Simulation summary

compound, symmetry, functional, remark, formation energy referenced to the P-1 phases of NbS3 and VS3 [meV atom⁻¹]
NbV3S12, "P1, #1", rev-vdW-DF2, doubtful, 12.98
NbVS6, "P-1, #2", vdW-DF2, doubtful: it includes the strain energy of another functional's geometry, -6.055
Nb3VS12, "P1, #1", r2SCAN+D3(BJ), doubtful: it includes the strain energy of another functional's geometry, 0.623